First-principles data

monoclinic Cu2Ag2TeO6 (C2/m, no. 12) / r²SCAN / theoretical band gap: 1.0 eV